Task: estimate the DFT-PBEsol result for a thin (0001)-oriented layer of La (lanthanum) (about 12 Å thick).
Answer: density of states within about 0.2 eV of the Fermi level 1.929 states/eV per atom

Task: estimate the BLYP result for tetragonal rutile vanadium dioxide(001) (7.1 Å film).
Answer: density of states within about 0.2 eV of the Fermi level 0.457 states/eV per atom, spin polarisation near the Fermi level 94.17 % and largest spin moment on one atom 0.736 μB

Task: estimate the DFT-r2SCAN result for the (100) facet of BaAl<sub>4</sub> intermetallic (space group No. 139) (6.8 Å film).
Answer: density of states within about 0.2 eV of the Fermi level 0.602 states/eV per atom

Q: What does DFT (LDA) give for HfTiSe<sub>2</sub>Te<sub>2</sub> (space group No. 6)?
A: The density of states within about 0.2 eV of the Fermi level is 0.323 states/eV per atom.